DFT results

formula  space group  system  functional  remark  result
GaPt2Mg(10-10) slab  No. 194  11.0 Å thick  HSE06  -  E_vac − EF 4.44 eV
IrNaRb2Br6(10-10) slab  No. 164  6.4 Å thick  PBEsol  -  γ_surf 0.09 J m⁻²
AgAu2Nb(11-20) slab  No. 160  4.4 Å thick  HSE06  doubtful: it includes the strain energy of another functional's geometry  γ_surf 1.23 J m⁻²
GaNi2Y(10-10) slab  No. 194  10.6 Å thick  r²SCAN  -  γ_surf 2.00 J m⁻²
Cu2SiSe3  No. 44  neutral selenium vacancy (VSe) (next to 3 Cu and 1 Si), calculated in a cell of 30 atoms  PBEsol  -  DOS near EF (about ±0.4 eV) 0.169 states/eV per atom
SnZnTe2  P63mc  sheet, 1 layer  PBEsol+D3(BJ)  -  cleavage energy Ecl 0.62 J m⁻²
Cr2Te2BrI  No. 25  freestanding sheet, 2 layers thick  r²SCAN+rVV10  doubtful  E_vac − EF 5.89 eV
ReMoS4  No. 12  freestanding sheet, 1L  r²SCAN+D3(BJ)  -  heat of formation -0.71 eV/atom
CoPtO2 delafossite  -  lutetium dopant on a platinum site (LuPt), 1 in every 7 substituted  MS0  doubtful: it includes the strain energy of another functional's geometry  ΔE_sub -4.12 eV
CoPdAu2In  P3m1  Hg substituting for In, 1 in 6  PBEsol  -  ΔE_sub 0.80 eV
Al4Ga3InAs8  No. 5  neutral aluminum on the gallium site (AlGa) (site 1 of 2), 32-atom simulation cell, with respect to the elemental phases  LAK  doubtful: it includes the strain energy of another functional's geometry  defect formation energy -0.23 eV
Cr4Mo2NbZrC4  No. 107  -  HSE06  -  computed Eg 0.00 eV
In2SiO  No. 43  -  PBEsol  -  mean atomic volume 21.1 Å³/atom
Nb2Mo6C3N5  P3m1  -  optB88-vdW  doubtful: it includes the strain energy of another functional's geometry  heat of formation -0.56 eV/atom
Hf2N2O  No. 139  phosphorus dopant on a nitrogen site (PN), 1 in every 10 substituted  AM05  -  computed largest gap near EF 1.370 eV; computed E_gap (HOMO-LUMO) 1.370 eV
Bi2NiTi6  No. 157  neutral nickel self-interstitial (Ni_i), 27-atom simulation cell, with respect to the elemental phases  HSE06  doubtful: it includes the strain energy of another functional's geometry  defect formation energy 0.01 eV
Cu4ZnHgSn2Se4Te4  Amm2  -  MACE-MPA-0 (machine-learned potential)  -  mean atomic volume 27.6 Å³/atom
Au3Lu  No. 59  -  PET-OMat-S (machine-learned potential)  -  bulk modulus K 112 GPa
CoAgCs2I4Cl2  No. 12  -  PBEsol  -  me* 1.27 m_e
GaAlLi2Se4  No. 5  -  evGW0@r²SCAN  -  computed Eg 4.42 eV
AuBa3  -  (11-20)-oriented film, roughly 14 Å in thickness, outermost Au sites occupied by Pd  PBEsol  -  E_vac − EF 2.37 eV
B4As3P  P-43m  -  PBEsol  doubtful  static dielectric constant ε0 9.9
ordered Ta0.2Nb0.8Mn  No. 123  -  PET-OMat-S (machine-learned potential)  -  heat of formation -0.17 eV/atom
La5Si3O  No. 69  nitrogen dopant on an oxygen site (NO), 1 in every 4 substituted  HSE06  -  ΔE_sub 3.12 eV
InCoTiHf(110) slab  No. 99  8.4 Å thick  PBEsol  -  E_vac − EF 4.17 eV
Al2GaP2Sb(010) slab  No. 8  6.0 Å thick  PBEsol  -  IP 5.34 eV
InAlSe2  Pmn21  -  r²SCAN  -  harmonic mean of the directional hole effective masses 0.348 m_e
CuSrO2  No. 63  indium dopant on a strontium site (InSr), 1 in every 8 substituted  BEEF-vdW  -  DOS near EF (about ±0.4 eV) 0.237 states/eV per atom
In2Cu4TiMg  No. 123  neutral indium vacancy (VIn) (site 1 of 2), 32-atom simulation cell, with respect to the elemental phases  PET-OMat-S (machine-learned potential)  -  defect formation energy 1.36 eV
Tl2SrO2  No. 166  -  r²SCAN+D3(BJ)  -  a 3.603 angstrom; cell parameter along the c axis 27.58 angstrom
Au2SrSiSe4(100) slab  No. 23  16.4 Å thick  HSE06  -  computed Eg 2.03 eV
Ag5Se(10-10) slab  No. 189  17.5 Å thick  rMS-RPBEl  doubtful: it includes the strain energy of another functional's geometry  γ_surf 0.45 J m⁻²